First-principles data

(100)-oriented rutile-type silicon(IV) oxide surface, 4.2 Å thick film by r2SCAN -> avg. NN distance rNN 1.688 Å, slab thickness d between the centres of the outermost atoms 3.836 Å, shortest interatomic contact 1.682 Å
Ta2BP in P63/mmc by PBEsol (remark: without LO-TO splitting) -> highest-frequency Γ mode without LO–TO splitting 666 1/cm
Ta2NbMoSe8 in Imm2, neutral V_Ta center, 24-atom supercell by HSE06 -> mean density of states in a window of roughly ±0.4 eV centred on EF 0.316 states/eV per atom
Mg4Rh8Al3Si in Pm-3m by MACE-MPA-0 (machine-learned potential) -> bulk elastic modulus 162 GPa
4H-stannic sulfide, Au_Sn center, 1-in-18 replacement by LDA (remark: doubtful: it includes the strain energy of another functional's geometry) -> substitution energy E_sub 1.96 eV
IrPt3 in Pm-3m by r²SCAN+D3(BJ) -> mean density of states in a window of roughly ±0.2 eV centred on EF 1.373 states/eV per atom, Fermi velocity averaged over the Fermi surface 4.031 10⁵ m/s
cadmium carbodiimide (CdCN2) in R-3m, Au_Cd center, 1-in-8 replacement by r2SCAN -> cell spin magnetic moment 1 μ_B, max. atomic spin moment ms 0.421 μ_B
Y2Ru4BCP2 in C2/m by HSE06 -> mean density of states in a window of roughly ±0.4 eV centred on EF 0.340 states/eV per atom